Computed values

W_Ir in a-Ir45Ta55, averaged over sites
functional: RPBE on r²SCAN geometries
remark: not checked against measurements; a learned potential made the glass; only 2 sites gave a value; sites were chosen for an easy hop of the host's atom
binding energy with an adjacent iridium vacancy, positive when binding is favorable: -0.19 eV
migration barrier into a neighboring Ir vacancy: 0.88 eV

Mo_Ir in a-Ir45Ta55, averaged over sites
functional: RPBE on r²SCAN geometries
remark: not checked against measurements; a learned potential made the glass; only 2 sites gave a value; sites were chosen for an easy hop of the host's atom
binding energy with an adjacent iridium vacancy, positive when binding is favorable: -0.17 eV